Calculated properties

## S5 Te2 Zn7 in Cm
r2SCAN meta-GGA results
lattice constant a: 17.13 Å
lattice constant b: 3.966 Å
lattice constant c: 9.700 Å